First-principles data

Within HSE06+BSE, magnesium telluride (MgTe) (F-43m) (-1.2% uniaxial strain along [110]) is found to have a n(589 nm) with excitonic effects of 2.754.
ordered Ti0.5Hf0.5S1.5Se0.5 (P3m1) was studied in rVV10, where its elastic tensor component C44 equals 10.76 GPa and its Poisson's ratio from the Hill-averaged bulk and shear moduli equals 0.238.
Within LDA, the scandium indium oxide ScIn3O6 (R3) is found to have a computed electronic band gap of 2.1 eV.
Cd4PbSTe4 (R3m) (on the lattice of Cd4HgSTe4) was studied in r²SCAN, where its average nearest-neighbor distance equals 2.730 Å and its mean distance d_avg of the 4 nearest atoms from the Pb site equals 3.064 Å.